Task: estimate the AM05 result for Mn2Fe2PdNi3 (space group Pmmm) (uniaxially strained by +0.75% along [010]).
Answer: DOS near EF (about ±0.2 eV) 1.086 states/eV per atom, degree of spin polarisation around EF -48.71 % and highest spin moment of any atom 3.240 Bohr magnetons

Task: estimate the GGA-PBEsol result for FeCoPdCu (space group Pmmm) (biaxially strained by -3% in the (001) plane).
Answer: DOS near EF (about ±0.2 eV) 0.798 states/eV per atom, average Fermi velocity 2.804 10⁵ m/s, degree of spin polarisation around EF -59.05 %, highest spin moment of any atom 2.870 Bohr magnetons, elastic strain energy 22.48 meV/atom and ⟨σ∥⟩ (tension positive) -10.73 GPa

Q: What does BLYP give for hcp lanthanum (space group P63/mmc) ((0001) biaxial strain, ε∥ = +1.6%, ε⊥ = 0)?
A: The DOS near EF (about ±0.2 eV) is 2.216 states/eV per atom, the elastic strain energy is 4.287 meV/atom and the ⟨σ∥⟩ (tension positive) is 0.896 GPa.

Task: estimate the GGA-PBEsol result for ZrNbCN (space group R3m).
Answer: DOS near EF (about ±0.2 eV) 0.326 states/eV per atom, average Fermi velocity 6.778 10⁵ m/s, direction-averaged Drude plasma frequency 6.317 eV, basal-plane Drude plasma energy ħω_p 6.795 eV, Drude plasma frequency for light polarized along c 5.230 eV and ρ × λ (directional average) 9.285 10⁻¹⁶ Ω m²

Q: What does SCAN give for hcp rhodium (space group P63/mmc) (ε = +2.4% along [11-20], all other strain components zero)?
A: The DOS near EF (about ±0.2 eV) is 1.723 states/eV per atom.

Q: What does GGA-PBE give for L21 MnNi2Ge (under an applied pressure of 5 GPa)?
A: The DOS near EF (about ±0.2 eV) is 0.665 states/eV per atom, the average Fermi velocity is 4.046 10⁵ m/s, the degree of spin polarisation around EF is -24.79 % and the highest spin moment of any atom is 3.377 Bohr magnetons.

Q: What does LDA (VWN) give for CaZn2Pb2 (space group P4/nmm)?
A: The DOS near EF (about ±0.2 eV) is 0.287 states/eV per atom.

Task: estimate the GGA-PBEsol result for Ba2AuSbS4 (space group Pmmm) (under an applied pressure of 1 GPa) (remark: doubtful).
Answer: DOS near EF (about ±0.2 eV) 0.310 states/eV per atom

Q: What does GGA-PBE give for FePt3B2 (space group Fmm2)?
A: The DOS near EF (about ±0.2 eV) is 0.708 states/eV per atom, the degree of spin polarisation around EF is -43.66 % and the highest spin moment of any atom is 2.571 Bohr magnetons.

Task: estimate the rev-vdW-DF2 result for ReSeTe (space group P-6m2) (with the lattice vectors of WSeTe).
Answer: DOS near EF (about ±0.2 eV) 0.904 states/eV per atom, degree of spin polarisation around EF 8.55 % and highest spin moment of any atom 0.414 Bohr magnetons

Task: estimate the GGA-PBEsol result for PtNiSi2 (space group Pmc21) (+4.5% shear strain between [100] and [010]).
Answer: DOS near EF (about ±0.2 eV) 0.246 states/eV per atom, elastic strain energy 9.104 meV/atom and tangential stress 4.833 GPa

Q: What does DFT-LDA give for a sheet of VWS2Se2?
A: The DOS near EF (about ±0.2 eV) is 0.600 states/eV per atom.

Task: estimate the SCAN result for germanium telluride (GeTe) (space group P-6m2).
Answer: DOS near EF (about ±0.2 eV) 0.406 states/eV per atom and average Fermi velocity 7.682 10⁵ m/s

Q: What does GGA-PBEsol give for LiMg2 (space group P-6m2)?
A: The DOS near EF (about ±0.2 eV) is 0.442 states/eV per atom and the relative total energy (P-3m1 phase taken as zero) is -7.96 meV/atom.

Q: What does GGA-PBEsol give for HfZrTiN3 (space group Imm2) (+1.5% uniaxial strain along [100])?
A: The DOS near EF (about ±0.2 eV) is 0.375 states/eV per atom, the elastic strain energy is 2.929 meV/atom and the uniaxial stress (+ tensile, − compressive) is 5.691 GPa.

Q: What does rev-vdW-DF2 give for 1T-CrTe2 (space group P-3m1)?
A: The DOS near EF (about ±0.2 eV) is 0.508 states/eV per atom, the average Fermi velocity is 5.170 10⁵ m/s, the degree of spin polarisation around EF is 48.85 % and the highest spin moment of any atom is 2.671 Bohr magnetons.

Task: estimate the GGA-PBEsol result for IrNiGeSi (space group Pmc21) (+3.6% uniaxial strain along [001]).
Answer: DOS near EF (about ±0.2 eV) 0.383 states/eV per atom and uniaxial stress (+ tensile, − compressive) 5.715 GPa

Task: estimate the SCAN result for TiWRh4 (space group F-43m).
Answer: DOS near EF (about ±0.2 eV) 1.474 states/eV per atom

Task: estimate the GGA-PBEsol result for AuGaAl (space group F-43m).
Answer: DOS near EF (about ±0.2 eV) 0.293 states/eV per atom, average Fermi velocity 11.42 10⁵ m/s, shear modulus (VRH average) 28.95 GPa, VRH-averaged elastic modulus E 79.57 GPa, c11 129.0 GPa and c12 93.53 GPa

Q: What does DFT-LDA give for Ta3NbC4 (space group R-3m)?
A: The DOS near EF (about ±0.2 eV) is 0.338 states/eV per atom.

Q: What does GGA-PBE give for FePtSb (space group P-62m) (under an applied pressure of 4 GPa)?
A: The DOS near EF (about ±0.2 eV) is 1.097 states/eV per atom, the degree of spin polarisation around EF is -53.77 % and the highest spin moment of any atom is 2.521 Bohr magnetons.

Task: estimate the GGA-PBE result for BaSrRu2O6 (space group Amm2).
Answer: DOS near EF (about ±0.2 eV) 0.648 states/eV per atom

Q: What does GGA-PBEsol give for Ti3Co3Ge2Si (space group P-62m) (biaxially strained by -1% in the (0001) plane) (remark: doubtful: the average over energy may be far from the value at the Fermi level itself, and can even change the other way)?
A: The DOS near EF (about ±0.2 eV) is 0.776 states/eV per atom.

Task: estimate the GGA-PBEsol result for CuHfTiBi3 (space group Pmm2) (with the lattice vectors of CuHfTiSb3).
Answer: DOS near EF (about ±0.2 eV) 0.664 states/eV per atom